Task: estimate the r2SCAN result for amorphous Ge–Si–As–Se (19 at.% Ge, 22 at.% Si, 29 at.% As and 30 at.% Se) (remark: a learned potential made the glass).
Answer: ε_s 15.8

Q: What does r2SCAN give for amorphous Zr₀.₆₉Nb₀.₂₁Ge₀.₀₅Te₀.₀₅Ox (remark: a learned potential made the glass)?
A: The ε_s is 21.9.